DFT results

With HISS, we obtain for In2Al4N3P3 (P3m1) a m<sub>e</sub>* of 0.20 m0.
Calculations on Mg<sub>2</sub>Cd<sub>2</sub>ZnSe<sub>5</sub> (Imm2, orthorhombic) (on the lattice of Mg2Cd2ZnS5) with optB86b-vdW yield a calculated E<sub>gap</sub> of 1.7 eV.
With HSE06, we obtain for scandium dioxide (ScO<sub>2</sub>) (C2/m, monoclinic) (+3% uniaxial strain along [100], other dimensions held) (remark: without LO-TO splitting) a highest-frequency Γ mode without LO–TO splitting of 1013 1/cm.
Calculations on B2 NiMn (Pm-3m) with HSEsol (remark: without LO-TO splitting) yield a highest-frequency Γ mode without LO–TO splitting of 266 1/cm.
Calculations on CsRb<sub>2</sub>MgBr<sub>5</sub> (Immm, orthorhombic) with r2SCAN+D3(BJ)-ATM yield a formation energy per atom of -2.1 eV atom⁻¹.
With r2SCAN+D4, we obtain for Cu<sub>2</sub>TeI<sub>6</sub> (R-3, rhombohedral) (remark: doubtful) a reciprocal of the direction-averaged inverse hole effective mass of 0.677 m0.
Calculations on TiMoGe<sub>2</sub>Si<sub>2</sub> (F222, orthorhombic) with r2SCAN yield a length of lattice vector a of 4.754 Å, a b of 8.500 Å, a c-axis lattice parameter of 8.651 Å, a density of 6.560 g/cc, an average nearest-neighbour interatomic distance of 2.547 Å and an avg. distance from Mo to its 10 NNs of 2.713 Å.
Calculations on LuSc3O6 (R3) (on the lattice of LaSc3O6) with PBEsol yield a min. optical phonon freq. at Γ (imag. as negative) of 146.2 1/cm, a mean clamped-ion dielectric constant of 4.718, a direction-averaged n(0) of 2.172 and a linear birefringence (e-ray index minus o-ray index) of -0.087.
With MACE-MPA-0 (machine-learned potential), we obtain for CdMn<sub>4</sub>Se<sub>4</sub>Te (Cm, monoclinic) (remark: not the ground state; without LO-TO splitting) a highest-frequency Γ mode without LO–TO splitting of 199 1/cm.
With r2SCAN, we obtain for Ca<sub>2</sub>Co<sub>3</sub>Cu (R-3m, rhombohedral) an electronic density of states near the Fermi level (within about 0.2 eV) of 0.609 states/eV per atom, a spin polarization P close to the Fermi level of -52.72 % and a maximum spin magnetic moment on a single atom of 1.603 Bohr magnetons.
Calculations on Rb<sub>4</sub>CsH<sub>5</sub> (R-3m, rhombohedral) with optB88-vdW yield a formation energy per atom of -0.1 eV atom⁻¹.
Calculations on Ca5Se4Te (I4/m) (-3% biaxial strain in the (001) plane) with r2SCAN+D3(BJ)-ATM (remark: without LO-TO splitting) yield a highest-frequency Γ mode without LO–TO splitting of 249 1/cm.
With HSE06, we obtain for ZnGePAs (R3m) a min. optical phonon freq. at Γ (imag. as negative) of 70.46 1/cm.
Calculations on calcium magnesium dioxide (CaMgO<sub>2</sub>) (Pmmn, orthorhombic) with r2SCAN+D3(BJ)-ATM yield a static ε<sub>r</sub> of 23.
With PET-OMat-S (machine-learned potential), we obtain for HgCdSe<sub>2</sub> (R3m, rhombohedral) (remark: without LO-TO splitting) a highest-frequency Γ mode without LO–TO splitting of 174 1/cm.
Calculations on NbNiSi (P-62m) with PBEsol yield an electron-phonon resistivity at 300 K of 116 μΩ·cm.